Calculated properties

Formula, Case, Functional, Remark, Peak absorption cross section at the oxygen K edge (1st peak out of 4) [Mb], O K-edge absorption cross section at the 2nd of 4 peaks [Mb], O K-edge absorption cross section at the 3rd of 4 peaks [Mb], Absolute height of the 4th of 4 oxygen K-edge XAS peaks [Mb]
low-density amorphous structure of InGaZnO4 at 5.53 grams per cubic centimetre, "O atom (neighbours Ga at 1.96 Å (which has 4 O), In at 2.21 Å (5 O), In at 2.21 Å (5 O), In at 2.23 Å (6 O)), defect-free, quenched sample 8, 1 eV broadening, energy scale calibrated to ZnO's measured peak", r²SCAN with half a core hole, not checked against measurements; a learned potential made the glass, 1.13, 0.90, 0.98, 0.46